DFT results

InAu<sub>2</sub>SbSe<sub>4</sub> (P1, #1) was studied in r2SCAN+rVV10, where its elastic constant C<sub>45</sub> equals -1.8 GPa, its elastic constant C<sub>46</sub> equals 1.5 GPa and its elastic constant C<sub>56</sub> equals 0.9 GPa.